Calculated properties

HSE06 on r2SCAN geometries run on amorphous InGaZnO₄ with a low mass density of 5.53 g cm⁻³, O atom (bonded to 2 Ga and 1 Zn; 3.05 Å from the defect) at interstitial H (charge -1; as a hydroxyl; nearest metals Zn at 2.5 Å, Zn at 2.5 Å, In at 2.6 Å, Ga at 2.7 Å and Ga at 2.9 Å) (remark: such values missed their lab check; a learned potential made the glass; metals trap two of the electrons, and in HSE06 such forms are almost never as stable as charge +1) finished: oxygen-17 quadrupolar coupling C_Q = 6.05 MHz